DFT results

β-LiFePO4, V_Fe^{×}, 28 atoms per supercell, pure elements as reference by vdW-DF-C09 (remark: doubtful: it includes the strain energy of another functional's geometry) -> formation energy 0.89 eV
RaGa2SiSe6 [P1], neutral Se vacancy (site 2 of 6), 30-atom cell, from the pure elements by HSE06 hybrid DFT -> formation energy 2.39 eV